Simulation summary

Sc5PAs4 [Immm]; PET-OMat-S (machine-learned potential); formation energy: -1.4 eV/atom
K5Rb3Th2Se8 [P1]; r2SCAN; formation energy: -1.6 eV/atom
NaLiTe [P-62m]; rev-vdW-DF2; formation energy: -1.0 eV/atom
La2YIn3S6 [C2/m]; PBEsol; formation energy: -1.4 eV/atom
Fe4CoNiSn6 [Immm]; BLYP (remark: doubtful: it includes the strain energy of another functional's geometry); formation energy: 0.2 eV/atom
TaMnCo2 [Fm-3m]; r2SCAN; formation energy: -0.3 eV/atom
Ta6Al7 [R-3m]; PBEsol; formation energy: -0.2 eV/atom
ZrMo3C2N2 [C2/m]; PBEsol; formation energy: -0.5 eV/atom
Sn5S6Se4 [C2/m]; PET-OMat-S+D3(BJ) (machine-learned potential); formation energy: -0.5 eV/atom
Sc3RuPt2 [P4/mmm]; r2SCAN+SOC; formation energy: -1.1 eV/atom
La4AgAl [P4/mmm]; r2SCAN+rVV10; formation energy: -0.2 eV/atom
Ca3SiO [Imma]; revTPSS (remark: doubtful: it includes the strain energy of another functional's geometry); formation energy: -1.5 eV/atom